Computed values

Au5Pd5Sc2 [C2/m], neutral Au-site vacancy (VAu) (next to 2 Au, 8 Pd and 2 Sc), 36-atom supercell, elemental reference states / PET-OMat-S (machine-learned potential) / E_form 1.54 eV
Pt2IrTi [P4/mmm], neutral Ir-site vacancy (VIr), 32-atom supercell, elemental reference states / r2SCAN+SOC / E_form 1.59 eV
ordered Sn0.25Ge0.25Si0.5O2 [P-4], neutral Si-site vacancy (VSi), 48-atom supercell, elemental reference states / HSE06 (remark: doubtful: it includes the strain energy of another functional's geometry) / E_form 16.19 eV
ordered HfSnS2.5Se1.5 [Pm], neutral Sn on the S site (SnS) (site 2 of 5), 24-atom supercell, elemental reference states / SevenNet-0 (machine-learned potential) (remark: doubtful: it includes the strain energy of another functional's geometry) / E_form 2.58 eV
PbRbAs [P63mc], neutral Pb-site vacancy (VPb), 24-atom supercell, elemental reference states / PBEsol (remark: doubtful) / E_form 2.21 eV
Rb2SeF4Br2 [I4/mmm], neutral Br-site vacancy (VBr), 36-atom supercell, elemental reference states / r2SCAN / E_form 1.52 eV
Ca3Pd2 [R-3], neutral B interstitial, 30-atom cell, Pd-rich / PET-MAD-S 1.6 (machine-learned potential) / E_form 1.26 eV
Co7Zr4Ge6 [Im-3m], neutral Co-site vacancy (VCo) (4-fold site), 34-atom supercell, elemental reference states / r2SCAN+rVV10 / E_form 1.51 eV